Computed values

Calculations on W₆ZnSiSe₆ (space group #174) with PET-OMAD-S (machine-learned potential) yield a lowest optical phonon at the zone centre (negative if imaginary) of -84.99 cm⁻¹.